We ran r2SCAN meta-GGA on TaWMo2C4 in P3m1 and found that its near-Fermi-level density of states (DOS, window half-width ≈ 0.2 eV) is 0.321 states/eV per atom.
When tetragonal Nb4Ir4Ga2BiSb in No. 82 is calculated with MACE-MPA-0 (machine-learned potential), the lowest zone-center optical phonon frequency (negative if imaginary) is 86.27 cm-1.